crystal, symmetry, theory, result, experiment
C22H18CuN10O14S4, P-1, HSE06, calculated least direct gap 2.58 eV, -
Na2Mn(AsO4)(CO3), P21/m, HSE06, calculated least direct gap 2.60 eV, -
CdSnSBr2, Cmcm, HSE06, calculated least direct gap 3.08 eV; calculated band gap with spin-orbit coupling 2.96 eV; calculated least direct gap with spin-orbit coupling 3.06 eV, CdSnSBr2 (orthorhombic): band gap 2.72 eV
strontium phosphide (SrP5), P21, HSE06, calculated least direct gap 1.21 eV; calculated band gap with spin-orbit coupling 1.09 eV, -
PbRu(PO4)2, C2/m, HSE06, calculated least direct gap 2.10 eV, -
NaAgCuF6, P42nm, HSE06, calculated least direct gap 2.28 eV, -
MgFeP2O7, P-1, HSE06, calculated least direct gap 4.32 eV, -
Ag2GaSbSe4, I-4, HSE06, calculated least direct gap 1.73 eV; calculated band gap with spin-orbit coupling 1.30 eV; calculated least direct gap with spin-orbit coupling 1.59 eV, -